First-principles data

r2SCAN meta-GGA gives NaCu$_2$Ga$_8$ in I4/mmm, no. 139 an rms group velocity of electrons at the Fermi energy of 9.73 10⁵ m/s, a plasma frequency along the a axis of 6.91 eV, a b-axis plasma frequency of 6.91 eV and a plasma energy along the c direction of 3.90 eV. Boltzmann equation in PET-MAD, on a structure that the potential relaxed and DFT didn't predicts that ZrSn$_2$O$_6$ in P4$_2$/mnm, no. 136 (temperature: 300) has a Tr(κ$_L$)/3 at room temperature (BTE, ML interatomic potential) of 25.76 W/m·K, a maximum directional lattice thermal conductivity κ$_{lat}$ at room temperature (BTE with MLIP force constants) of 28.14 W/m·K, a Boltzmann-transport lattice thermal conductivity κ$_l$ along the poorest-conducting direction at room temperature from a machine-learned force field of 24.57 W/m·K, a lattice thermal conductivity anisotropy ratio κ$_{max}$/κ$_{min}$ at room temperature (BTE, machine-learned potential) of 1.15, an average isotopically pure lattice thermal conductivity at room temperature (BTE, machine-learning potential) of 26.70 W/m·K and a mean frequency-normalised phonon linewidth at room temperature from MLIP-based Boltzmann transport of 1.10 %.